Simulation summary

We ran r2SCAN+rVV10 on NMe3 adsorbed on bare θ-TaN(0001), ending in Ta (molecular adsorption, coverage 1.12 nm⁻²) (remark: this method missed its lab check; the surface is metastable, as it has a lower form) and found that its adsorption energy (negative if bound) is -1.38 eV.

When EtCOOH adsorbed on fluorinated monoclinic HfO2(-111), with 18.3 F per nm² (molecular adsorption, coverage 0.76 nm⁻²) is calculated with HSE06-D3//r2SCAN+rVV10 (remark: not checked against measurements; the surface is metastable, as it has a lower form; a bond of the surface opens), the adsorption energy (negative if bound) is -1.54 eV.

When HI on OH/H-terminated Si(100)-(2×1), one of each per dimer, with the OH groups all on one side of the dimer row (molecular adsorption, coverage 0.85 nm⁻²) is calculated with rev-vdW-DF2//r2SCAN+rVV10 (remark: not checked against measurements; at best metastable, as a reacted form is lower in r2SCAN+rVV10), the adsorption energy (negative if bound) is -0.31 eV.

When Hf(NMe2)4 adsorbed on fluorinated bixbyite In2O3(111), with 3.4 bridging F per nm² (coverage 0.56 per nm², intact) is calculated with r2SCAN+rVV10 (remark: not checked against measurements; a bond of the surface opens), the adsorption energy (negative if bound) is -3.16 eV.

We ran CCSD(T)-corrected RPA+rSE//r2SCAN+rVV10 on HfCl<sub>4</sub> on β-Si<sub>3</sub>N<sub>4</sub>(0001) with 6.0 Cl and 6.0 NH per nm² (molecular adsorption, coverage 0.67 nm⁻²) (remark: not checked against measurements) and found that its adsorption energy (negative if bound) is -0.35 eV.

We ran RPA+rSE@PBEsol//r2SCAN+rVV10 on TiCl<sub>4</sub> on hydroxylated rutile SnO<sub>2</sub>(110) (4.7 terminal OH, 4.7 bridging OH per nm²) (molecular adsorption, coverage 0.78 nm⁻²) (remark: not checked against measurements; depends on the slab's thickness) and found that its adsorption energy (negative if bound) is -1.14 eV.

When atomic Cl adsorbed on TiN(111), with a full layer of F in the places of the next N (coverage of 1.08 × 10¹⁴ cm⁻²) is calculated with vdW-DF2 (remark: not checked against measurements; an idealized termination; a bond of the surface opens), the adsorption energy (negative if bound) is -2.16 eV and the adsorption energy (against half a free Cl2 molecule) is -1.02 eV.

When MoBr4 adsorbed on Mo(110) precovered with 5.3 I per nm² (1.12 nm² cell) is calculated with RPBE//rev-vdW-DF2 (remark: the same calculation in rev-vdW-DF2 missed its lab check on clean surfaces; the layer rearranges into a higher form than its reference, and a lower one may exist), the adsorption energy (negative if bound) is -0.43 eV.

We ran ωB97M-V//r2SCAN+rVV10 on Cl<sub>2</sub> adsorbed on hydroxylated m-ZrO<sub>2</sub>(-111), 4.5 bridging OH nm⁻² (molecular adsorption, coverage 0.75 nm⁻²) (remark: not checked against measurements; at best metastable, as a reacted form is lower in r2SCAN+rVV10; a bond of the surface opens) and found that its adsorption energy (negative if bound) is -0.47 eV.

We ran rev-vdW-DF2//r2SCAN+rVV10 on 1,2,4-triazole adsorbed on dried amorphous SiO2, with strained, exposed Si and 1.4 free OH per nm² (coverage 0.69 per nm², intact) (remark: the same calculation in r2SCAN+rVV10 missed its lab check; one small patch, and a learned potential made the glass; the surface is metastable, as it has a lower form) and found that its adsorption energy (negative if bound) is -1.64 eV.

We ran RPBE//rev-vdW-DF2 on Ir(Me-amd)(CO)2 adsorbed on Ir(111) (Me-amd: N,N'-dimethylacetamidinate) (remark: the same calculation in rev-vdW-DF2 missed its lab check) and found that its adsorption energy (negative if bound) is -1.46 eV and its formation energy (against Ir(s), CH4(g), NH3(g), H2O(g) and H2(g)) is 8.23 eV.

We ran RPBE-D3//r2SCAN+rVV10 on SiMe4 adsorbed on hydroxylated α-Al2O3(0001), with 15.3 bridging OH per nm² (molecular adsorption, coverage 0.73 nm⁻²) (remark: not checked against measurements) and found that its adsorption energy (negative if bound) is -0.50 eV.

When MgCp2 adsorbed on a free monolayer of WSe2 (molecular adsorption, coverage 0.66 nm⁻²) is calculated with HSE06-D3//r2SCAN+rVV10 (remark: not checked against measurements), the adsorption energy (negative if bound) is -0.70 eV.

We ran ωB97M-V//r2SCAN+rVV10 on CF<sub>4</sub> on 4H-SiC(0001) terminated by one OH group per surface Si atom (molecular adsorption, coverage 1.02 nm⁻²) (remark: not checked against measurements; an idealized termination) and found that its adsorption energy (negative if bound) is -0.21 eV.

When HCl adsorbed on a bare NiSi(010) slab, Pnma convention with the shortest lattice constant along b (molecular adsorption, coverage 0.89 nm⁻²) is calculated with vdW-DF2 (remark: not checked against measurements; the thin slab distorts; the surface is metastable, as it has a lower form; at best metastable, as a reacted form is lower in r2SCAN+rVV10), the adsorption energy (negative if bound) is -0.19 eV.

We ran rev-vdW-DF2 on CH<sub>4</sub> adsorbed on NiAl(110) exposing both Al and Ni atoms (remark: this method missed its lab check) and found that its adsorption energy (negative if bound) is -0.11 eV.

We ran rev-vdW-DF2 on SiI2 adsorbed on Si-terminated C54-TiSi2(111) precovered with 17.6 Si per nm² (1.36 nm² cell) (remark: this method missed its lab check on clean surfaces; the surface itself rearranges; the layer rearranges into a lower form than its reference; the layer has a lower arrangement that the search missed; the search may have missed a lower arrangement of the layer) and found that its adsorption energy (negative if bound) is -3.13 eV.

We ran rev-vdW-DF2 on C<sub>2</sub>H<sub>2</sub> on Si-terminated CoSi<sub>2</sub>(111) (remark: this method missed its lab check) and found that its adsorption energy (negative if bound) is -2.49 eV and its formation energy (against CH4(g) and H2(g)) is 2.02 eV.

We ran optB88-vdW//rev-vdW-DF2 on Rh(Me-amd)(CO)2 adsorbed on Rh(111) precovered with 23.5 B per nm² (1.57 nm² cell, Me-amd: N,N'-dimethylacetamidinate) (remark: the same calculation in rev-vdW-DF2 missed its lab check on clean surfaces; the surface itself rearranges; an adsorbed state may be short-lived; the layer has a lower arrangement that the search missed; the search may have missed a lower arrangement of the layer) and found that its adsorption energy (negative if bound) is -2.68 eV.

We ran ωB97M-V//r2SCAN+rVV10 on NH<sub>2</sub>/anatase-TiO<sub>2</sub>(101), clean surface (molecular adsorption, coverage 0.86 nm⁻²) (remark: not checked against measurements) and found that its adsorption energy (negative if bound) is -1.07 eV.

When SiH<sub>3</sub> on the bare p(2×2)-reconstructed Ge(100) surface with buckled dimers (molecular adsorption, coverage 0.78 nm⁻²) is calculated with rev-vdW-DF2//r2SCAN+rVV10 (remark: the same calculation in r2SCAN+rVV10 missed its lab check), the adsorption energy (negative if bound) is -2.14 eV.

We ran r2SCAN+rVV10 on H<sub>2</sub>S on the (100)-(2×1) face of diamond with one H per dimer atom (molecular adsorption, coverage 0.99 nm⁻²) (remark: not checked against measurements) and found that its adsorption energy (negative if bound) is -0.16 eV.

We ran rev-vdW-DF2 on butanal adsorbed on Co(0001), with a full layer of H in fcc hollows (coverage 1.19 per nm², intact) (remark: not checked against measurements; at best metastable, as a reacted form is lower in r2SCAN+rVV10) and found that its adsorption energy (negative if bound) is -0.42 eV.

We ran rev-vdW-DF2//r2SCAN+rVV10 on AlCl₃ on amorphous Ta₂O₅ with 4.7 OH/nm² (molecular adsorption, coverage 0.79 nm⁻²) (remark: not checked against measurements; partly dissociated, with a bond stretched by over 18%; one small patch, and a learned potential made the glass; counts from the monomer, though the vapour can be largely dimers; the surface is metastable, as it has a lower form) and found that its adsorption energy (negative if bound) is -2.28 eV.